Cr8N (P42/mnm) / PBEsol / density: 7.454 g/cc / mean nearest-neighbor separation: 2.089 Å / lattice constant a: 8.238 Å / unit-cell parameter c: 2.823 Å / average first-shell bond length around the Cr site: 2.368 Å
HfMo2N2 (Immm) / PBEsol / average volume per atom: 12 Å³/atom
C4H9NO2S (P-1) / r²SCANh / calculated minimum direct band gap: 5.672 eV
Ni3Fe (Pmmn), -3% biaxial strain in the (001) plane, other dimensions held / PBEsol (remark: doubtful: the average over energy may be far from the value at the Fermi level itself, and can even change the other way) / N(E) within ~0.2 eV of EF: 0.795 states/eV per atom
pyrochlore Sc2Si2O7 (Fd-3m) / PBEsol / conduction-band effective mass: 1.71 m₀
C2H6Cd (P2_1/c) / optPBE-vdW / calculated minimum direct band gap: 3.806 eV
Sc6MnZnN2 (R32) / MS-PBEl / N(E) within ~0.2 eV of EF: 0.732 states/eV per atom / spin polarisation in the vicinity of the Fermi level: -28.42 % / largest atomic spin magnetic moment: 4.053 μ_B
Ta3TiMn8In4 (Pm-3m) / r²SCAN (remark: doubtful) / formation energy from the elements: -0.1 eV/atom
Au3Sb (Pm-3m) / HSE06 / calculated bandgap: 0.0 eV
Ge3O8Pb5 (Cm) / GW (G0W0 from r²SCAN) / calculated bandgap: 2.6 eV
CoHf2Si2 (C2/m) / MACE-MPA-0 (machine-learned potential) / average volume per atom: 15 Å³/atom
Sn3Ta2Te10 (P-3m1), +3% biaxial strain parallel to (0001) / r²SCAN+D3(BJ) / average volume per atom: 31 Å³/atom
Rb2CaSe2O8 (R-3m) / OFR2 / average volume per atom: 15 Å³/atom
ordered TiTa0.5Nb0.5Co2Al2 (Cm), -3% biaxial strain parallel to (001) / PET-OMat-S (machine-learned potential) / strain-induced change in total energy: 21.44 meV/atom / half-trace of the in-plane stress tensor (compression negative): -8.254 GPa
As2SeOBr2 (Pm) / r²SCAN+rVV10 / harmonic mean of the directional hole effective masses: 1.155 m₀
Cl4GeMn (C2/m) / LDA / magnetic moment per atom: 0.8 μB/atom